First-principles data

When Ti3HfSi2Ge2 (space group No. 6) (under uniaxial strain of +1% in the [001] direction) is calculated with PET-MAD-S 1.6 (machine-learned potential), the strain energy is 0.796 meV atom⁻¹ and the applied uniaxial stress (σ > 0 for tension) is 1.595 GPa. When ReB3 (space group No. 166) (+1.5% (0001) biaxial strain) is calculated with PET-MAD-S 1.6 (machine-learned potential), the strain energy is 5.841 meV atom⁻¹ and the average in-plane stress (tensile positive) is 7.079 GPa. We ran N12 on open-framework Si (Si24) (space group No. 63) (+1.12% shear deformation between [010] and [100]) and found that its strain energy is 0.403 meV atom⁻¹ and its τ is 0.559 GPa. When Cu2HgSiS2TeSe (space group P1) (-1.5% biaxial strain in the (001) plane) is calculated with PBEsol, the strain energy is 2.282 meV atom⁻¹ and the average in-plane stress (tensile positive) is -1.098 GPa. We ran PET-OMat-S (machine-learned potential) on Sn4CGe3 (space group No. 156) (+5.4% shear deformation between [0001] and [1-100]) and found that its strain energy is 5.466 meV atom⁻¹ and its τ is 1.194 GPa. We ran MACE-MPA-0 (machine-learned potential) on GaPd2Ba (space group No. 166) (-0.5% (0001) biaxial strain) and found that its strain energy is 0.468 meV atom⁻¹ and its average in-plane stress (tensile positive) is -0.620 GPa. When Pb7SSe5Te (space group No. 160) (under uniaxial strain of +1.5% in the [0001] direction) is calculated with GFN1-xTB (tight binding), the strain energy is 0.556 meV atom⁻¹ and the applied uniaxial stress (σ > 0 for tension) is 0.458 GPa. When Al5As4Sb (space group Imm2) (+1.2% biaxial strain in the (001) plane) is calculated with PBEsol, the strain energy is 2.079 meV atom⁻¹ and the average in-plane stress (tensile positive) is 1.161 GPa.